DFT-PBE run on Sn4Cu3Au (space group P2/m), +1.6% isotropic strain within the (001) plane finished: density of states within about 0.2 eV of the Fermi energy = 0.357 states/eV per atom, avg. in-plane stress (+ = tension) = 1.481 GPa
DFT (LDA) run on In2Cu (space group Amm2), at 0.5 gigapascals finished: density of states within about 0.2 eV of the Fermi energy = 0.382 states/eV per atom
rev-vdW-DF2 run on PtCrS4 (space group P2/m), uniaxial strain ε = -0.75% along [001] finished: density of states within about 0.2 eV of the Fermi energy = 0.440 states/eV per atom, spin polarization ratio near the Fermi energy = 41.24 %, maximum local spin moment = 2.491 μB, strain energy = 0.367 meV/atom, uniaxial stress (tension positive) = -0.792 GPa
DFT-r2SCAN run on HfTaSnO6 (space group Imm2) finished: density of states within about 0.2 eV of the Fermi energy = 0.114 states/eV per atom
MS2 run on NbZr2N3 (space group P-3m1) finished: density of states within about 0.2 eV of the Fermi energy = 0.358 states/eV per atom
DFT-PBE run on Sn2CdTlBa4 (space group R-3m) finished: density of states within about 0.2 eV of the Fermi energy = 0.733 states/eV per atom
RPBE+SOC run on Hf2ZrC2Si (space group P3m1) finished: density of states within about 0.2 eV of the Fermi energy = 0.262 states/eV per atom
MS2 run on Sn2Ni2La (space group I4/mmm), at 4 gigapascals finished: density of states within about 0.2 eV of the Fermi energy = 0.748 states/eV per atom
WC run on Ru3W (space group R-3m) finished: density of states within about 0.2 eV of the Fermi energy = 1.488 states/eV per atom, Fermi-surface average of vF = 3.156 10⁵ m/s
DFT (LDA) run on CoIrGeSi (space group Pmn21) finished: density of states within about 0.2 eV of the Fermi energy = 0.603 states/eV per atom
LDA+U run on FeBi2TiO6 (space group C2/m) finished: density of states within about 0.2 eV of the Fermi energy = 0.320 states/eV per atom, spin polarization ratio near the Fermi energy = -40.41 %
DFT-r2SCAN run on CuAl (space group P4/mmm), +2.25% isotropic strain within the (001) plane finished: density of states within about 0.2 eV of the Fermi energy = 0.279 states/eV per atom, Fermi-surface average of vF = 9.010 10⁵ m/s, avg. in-plane stress (+ = tension) = 0.849 GPa